First-principles data

Task: estimate the rev-vdW-DF2 result for hydrogen atom adsorbed on Al/Ni-terminated NiAl (110) with a prior H coverage of 10.7 per nm² (lateral cell area: 0.94 nm²).
Answer: closest H(ads)–Ni(surf) contact 1.61 Å and closest H(ads)–Al(surf) contact 1.94 Å